DFT results

Formula & Symmetry & Case & Theory & Result \\
\hline
MgAu5Ag2 & C2/m & - & DFT (PBEsol) & near-Fermi-level density of states (DOS, window half-width ≈ 0.4 eV) 0.280 states/eV per atom \\
BaTaRhO6 & P312 & (11-20) surface, 5.3 Å film & r2SCAN meta-GGA & surface energy per unit area 0.73 J/m² \\
CrLiKO4 & I-4, No. 82 & - & r2SCAN meta-GGA & m_e* 4.49 m_e \\
Mo2NbS5Se & Cm, No. 8 & ultrathin sheet, 1 ML & rev-vdW-DF2 & calculated electronic band gap 0.00 eV \\